First-principles data

Q: What does HSE06 hybrid DFT give for Al-site Mg (Mg_Al) (site 4 of 5) in ordered In0.375Al0.625N (space group Cm, monoclinic) (1/10 substitution)?
A: The calculated widest gap near the Fermi level is 2.275 eV, the calculated gap between filled and empty levels is 0.000 eV and the largest spin moment on one atom is 0.150 μB.

Q: What does DFT-LDA give for a (110) film of SrCaMgP2 (about 8 Å thick (on the ordered crystal's own axes), with Ba for the outermost Ca)?
A: The ionization potential is 2.7 eV.

Q: What does HSEsol give for the (100) surface of ZrMo4 (space group I4/m) (10.7 Å film)?
A: The calculated band gap is 0.0 eV.

Task: estimate the r2SCAN+D3(BJ)-ATM result for Ge substituting for Al in TaW6Al (space group P4/mmm) (1 in 4).
Answer: substitution energy 0.7 eV

Q: What does r2SCAN meta-GGA give for a neutral N interstitial in TaFePt14 (space group P4/mmm) (32-atom cell, from the pure elements)?
A: The defect formation energy is 2.7 eV.

Q: What does GGA-PBEsol give for a (010)-oriented slab of scandium aluminate (ca. 8 Å thick, in the ordered crystal's own setting)?
A: The ionization potential is 5.5 eV.

Q: What does HSE06 hybrid DFT give for MgCd2S2Se (space group Cm, monoclinic)?
A: The calculated band gap is 2.1 eV.

Q: What does HSE06 hybrid DFT give for ZrSb(010) (space group Cmcm, orthorhombic) (slab thickness = 5.2 Å)?
A: The density of states within about 0.2 eV of the Fermi level is 0.600 states/eV per atom.